monoclinic BiHgI (space group #12) by r2SCAN+rVV10 → effective electron mass along c* 0.072 mₑ, electron effective mass along b 0.11 mₑ, electron effective mass along a 0.50 mₑ
monoclinic Sr2Pt2In (space group #15) by r2SCAN → reflectivity (450 nm) 49 %, reflectivity (550 nm) 53 %, reflectivity (633 nm) 55 %, reflectivity (650 nm) 55 %
rhombohedral Ti2PS (space group #160) by r2SCAN → calculated VBM–CBM gap 0.0 eV
orthorhombic CaWO4 (space group #36) by r2SCAN → W 5d electron count per atom (filled states) 3.0, normalized first moment of the occupied W 5d projected density of states about the VBM -4.30 eV, O 2p electron count per atom (filled states) 5.0, normalized first moment of the occupied O 2p projected density of states about the VBM -2.31 eV
Hg3TaSe2F6 (space group C2/m) by HSE06 → calculated minimum direct band gap 0.95 eV, calculated SOC-corrected band gap 0.55 eV
LaPdPtAl (space group R3m) by r2SCAN → reflectivity (450 nm) 48 %, reflectivity (550 nm) 46 %, reflectivity (633 nm) 59 %, reflectivity (650 nm) 59 %
trigonal MgCu8Ga3 (space group #156) by r2SCAN → N(E_F) 0.26 per eV per atom
triclinic Ba3Sr4Ca5 (space group #2) by r2SCAN → ΔH_f 0.0 eV per atom
tetragonal Mn4CoAl5 (space group #123) by r2SCAN → mean atomic volume 13 Å^3/atom
orthorhombic Ba2InSi (space group #38) by r2SCAN → mean atomic volume 37 Å^3/atom
monoclinic Y2PtSi2 (space group #12) by r2SCAN → Drude plasma energy ħΩ_p 2.90 eV, r.m.s. Fermi speed 3.63 ×10⁵ m/s, product of resistivity and mean free path 24.0 ×10⁻¹⁶ Ω m², lowest plasma frequency ω_p 2.58 eV, ħω_p (max) 3.15 eV, figure of merit ρλ along the optimal transport axis 21.7 ×10⁻¹⁶ Ω m²
triclinic Fe2CrSe4 (space group #2) by r2SCAN → energy above hull (E_hull) 90 meV/atom, cohesive energy (E_coh) 3.76 eV per atom, ρ_calc 5.78 g/cm^3